DFT results

We ran collision-limit rate theory on r2SCAN-D4//ωB97X-D3(BJ) on the gas-phase ligand exchange ZnCl2 + Al(N(CH3)2)3 → Zn(N(CH3)2)Cl + Al(N(CH3)2)2Cl (remark: not checked against measurements; no saddle was found, and the real rate may be far lower; the pair may be trapped as a complex) and found that its log10 of the upper-bound bimolecular rate constant in cm³/(molecule·s) at 100 °C (high-pressure limit) is -11.6, its log10 of the upper-bound bimolecular rate constant in cm³/(molecule·s) at 200 °C (high-pressure limit) is -10.7, its log10 of the upper-bound bimolecular rate constant in cm³/(molecule·s) at 300 °C (high-pressure limit) is -10.2 and its log10 of the upper-bound bimolecular rate constant in cm³/(molecule·s) at 400 °C (high-pressure limit) is -9.9. We ran optB88-vdW on rev-vdW-DF2 geometries on an ordered monolayer of the sulfonic acid C18H38O3S (R-SO3H → RSO3* + ½ H2, R = octadecyl) on pristine Ta(110) (5.21 molecules per square nanometre, with 2 in the computational cell) (remark: not checked against measurements; noisy by about 0.05 eV) and found that its bare-surface work function Φ0 is 4.99 eV. We ran ωB97M-V//ωB97X-D3(BJ) on the gas-phase addition W((CH3)3CN)2(N(CH3)2)2 + H2O → W((CH3)3CNH)((CH3)3CN)(N(CH3)2)2(OH) and found that its Eckart tunnelling correction κ for the highest-energy TS at 100 °C is 3.5, its Eckart tunnelling correction κ for the highest-energy TS at 200 °C is 2.1, its Eckart tunnelling correction κ for the highest-energy TS at 300 °C is 1.7 and its Eckart tunnelling correction κ for the highest-energy TS at 400 °C is 1.4. When the Al(CH3CH)(C2H5)2 + NH3 abstraction channel of the gas-phase Al(C2H5)3 + NH2 reaction is calculated with ωB97X-D3(BJ), the molar activation entropy from infinitely separated reactants along the doublet reaction path at 1 bar and 298 K is -151.0 J/(mol K) and the ΔE_ZPE (doublet TS minus separated reactants) is 3.4 kJ/mol. We ran rev-vdW-DF2 on a 3-atom bismuth cluster supported on β-Si3N4(10-10) bearing 4.5 NH2 and 4.5 NH per square nanometre (lowest-energy geometry found, no chemical reaction with the support) (remark: the same calculation in r2SCAN+rVV10 missed its lab check; may include a change of the surface itself) and found that its reaction energy for cluster(N) → cluster(N−1) + isolated adatom, all adsorbed is 2.27 eV. When an O atom (bonded to 1 In, 1 Ga and 2 Zn at 1.90 to 2.46 Å) in a-InGaZnO (In:Ga:Zn = 2:1:2) (pristine, quenched model 7) is calculated with LAK on r2SCAN geometries (remark: such values missed their lab check; a learned potential made the glass), the ¹⁷O NMR quadrupolar coupling parameter C_Q is 4.36 MHz. We ran HSE06 on r2SCAN geometries on tetragonal zirconia (P4_2/nmc) (tetragonal phase, pulled along [110] with every other stress component zero) (remark: past the first instability in r2SCAN; on a coarse k-mesh that may miss the band edges) and found that its Eg at the highest stress reached with r2SCAN is 0.21 eV. When an O atom (bonded to 3 Al at 1.79 to 1.99 Å; 2.6 Å from the defect's centre; 1.6 Å into the amorphous Al2O3 from the interface at the N face (000-1) of GaN) at interstitial H (charge -1; 3.2 Å into the amorphous Al2O3 from the interface at the N face (000-1) of GaN) in a stack of Al2O3/GaN(0001) stack is calculated with PBEsol ΔSCF on HSE06 geometries (remark: atoms' shifts narrowly missed their lab check; one small model of the interface; the glass has partly ordered; includes a wider rearrangement of the stack), the defect-induced shift in the O 1s binding energy of the same atom is -0.76 eV, the initial-state component of the O 1s CLS vs. the same atom in the defect-free cell is -0.78 eV and the contribution of final-state screening to the oxygen 1s XPS shift compared with the same atom without the defect is 0.02 eV. When Li on C's site in C (Fd-3m) (charge 0, spin 3/2, about C3v symmetry, nucleus: C with 4 C at 1.49 to 1.55 Å, 4.16 Å from the atom with the most spin, mean of 3 alike) is calculated with HSE, the isotropic ¹³C hyperfine coupling constant is -4.58 MHz, the axial component b of the carbon-13 hyperfine tensor (A∥ = a + 2b) is 0.83 MHz, the Voronoi atomic spin population ρ is 0.004 electrons, the net s-electron spin within the atom's projector augmented-wave sphere is -0.002 electrons and the l = 1 component of the spin population in the atom's PAW sphere is -0.003 electrons. We ran ωB97X-D3(BJ) on the homogeneous gas reaction in which ScH2Br and AlH3 swap ligands to yield ScH3 and AlH2Br and found that its ΔrS(298 K, 1 bar) is -1.2 J/(mol K) and its ZPE contribution to the enthalpy of reaction is -2.2 kJ/mol. When a freestanding (100)-oriented cubic fluorite CeO2 (Fm-3m) film 6 cation layers thick (after adsorption of 1 HCl per 29 Å² on each of the two surfaces) is calculated with one-shot HSE06 on r2SCAN+rVV10 orbitals and geometries (remark: not checked against measurements; sensitive to the arrangement of H; the k-mesh can miss a band edge), the energy from the valence band maximum to the vacuum level (average of both surfaces) is 8.40 eV. We ran r²SCAN on a free-standing 1.49 nm thick (11-20) film of Al3Ir (P63/mmc) (7 atomic layers, 300 K, current along [0001]) (remark: not checked against measurements) and found that its ballistic conductance per width G/W at -0.2 eV relative to the Fermi level is 4.13 G₀/nm, its ballistic conductance per width G/W at -0.1 eV relative to the Fermi level is 4.11 G₀/nm, its ballistic conductance per width G/W at +0.1 eV relative to the Fermi level is 3.98 G₀/nm and its ballistic conductance per width G/W at +0.2 eV relative to the Fermi level is 3.74 G₀/nm.